DFT results

GGA-PBEsol gives CoRu3Sc2 in R-3m, rhombohedral (+2% strain along [0001], no Poisson relaxation) a magnetic moment of 0.07 μB/atom.